formula, symmetry, method, result
Ag₅Bi₂F₁₂, "C2/m, #12", r2SCAN, electron mass (at 4° from [10−1]) 4.2 m_e; electron mass (along b) 6.5 m_e; electron mass (at 4° from [101]) 29 m_e
InSnSb, "Cm, #8", r²SCAN+rVV10, states at the Fermi level 0.38 per eV per atom
ordered ScMg₀.₂Zn₀.₈, "P4/mmm, #123", r2SCAN, states at the Fermi level per eV per atom of its element (Sc 3d) 1.33; states at the Fermi level per eV per atom of its element (Zn 3d) 0.023
Nb₅Ir₄Zn, "P4/mmm, #123", r2SCAN, shear modulus 99.1 GPa; Young's modulus 261 GPa; Poisson ratio 0.32; density 13.6 g/cm³; hydrostatic bulk modulus 235 GPa; universal anisotropy index 0.87